First-principles data

compound  space group  system  method  work function [eV]
Ti4MoN4  I4/m  (101) surface, thickness t = 10.7 Å  r²SCAN+SOC  2.98
VCo2NiSi5  P3m1  (11-20) surface, thickness t = 3.8 Å  r²SCAN+rVV10  4.77